First-principles data

HSEsol predicts that a Cu_Cd center in CdMg₂O₄Zn [I-42m, tetragonal] (on 1 of 8 sublattice sites) has a theoretical HOMO-LUMO gap of 2.716 eV, a cell spin magnetic moment of 1 μB and a largest atomic spin magnetic moment of 0.772 μB. DFT (PBEsol) gives Al₂Sn₄Sr₃ [C2/m, monoclinic] a density of states within about 0.2 eV of the Fermi energy of 0.152 states/eV per atom, a Hill shear modulus of 23.35 GPa, a VRH Young's modulus of 59.01 GPa, a Poisson's ratio (Hill) of 0.264, a speed of sound (longitudinal, polycrystalline) of 3.777 km s⁻¹ and an aggregate shear-wave velocity V_S of 2.140 km s⁻¹. r2SCAN meta-GGA gives the (101) surface of Y4Ag [I4/mmm] (10.4 Å film) a surface energy per unit area of 1.18 J m-2. WC predicts that Cu2SiSeTe2 [Cmc21] has a hole eff. mass (directional harmonic avg.) of 0.502 m_e. r2SCAN meta-GGA predicts that an O_N center (site 1 of 7) in Hf₃N₇Ti₄ [R3m, rhombohedral] (with 14.3% oxygen) has a density of states within about 0.4 eV of the Fermi energy of 0.406 states/eV per atom. r2SCAN meta-GGA gives the (311) surface plane of Cr (elemental chromium) [Im-3m, cubic] (film thickness 5.5 Å) a surface energy per unit area of 3.96 J m-2. As measured, Cr (bcc, Im-3m) has a mean surface energy of 2.2 J/m². optPBE-vdW gives a Ni_Cu center in CuK₂P [Cmcm, orthorhombic] (on 1 of 8 sublattice sites) a theoretical HOMO-LUMO gap of 0.000 eV. r2SCAN meta-GGA gives a neutral Siᵢ center in IrPtSi [F-43m, cubic] (supercell size: 48 atoms) a maximum atomic displacement in the host lattice of 0.089 Å. r2SCAN meta-GGA predicts that a Si_N center (site 1 of 5) in Al₂BGa₂N₅ [Imm2, orthorhombic] (with 10% silicon) (remark: doubtful) has a cell spin magnetic moment of 0.200 μB and a largest atomic spin magnetic moment of 0.075 μB. HSE06 hybrid DFT gives an In_Si center in Mg₂N₄SiSn [I-42m, tetragonal] (on 1 of 5 sublattice sites) (remark: doubtful: it includes the strain energy of another functional's geometry) a substitution energy of 6.02 eV. r2SCAN meta-GGA predicts that Sr3CaIr2Rh6 [R3m] has a ρ of 9.637 g cm⁻³, a nearest-neighbor distance averaged over all atoms of 2.814 Å, a lattice parameter a of 5.475 Å, a c-axis lattice parameter of 25.99 Å, a mean Ca–neighbor distance (16 nearest neighbors) of 3.187 Å and a mean Sr–neighbor distance (16 nearest neighbors) of 3.221 Å. HSE06 hybrid DFT predicts that Al₂AuCuSe₄ [I-4, tetragonal] has a ρ of 5.686 g cm⁻³, a nearest-neighbor distance averaged over all atoms of 2.432 Å, a lattice parameter a of 5.753 Å, a c-axis lattice parameter of 11.12 Å, a mean Cu–neighbor distance (4 nearest neighbors) of 2.460 Å and a mean Au–neighbor distance (4 nearest neighbors) of 2.604 Å.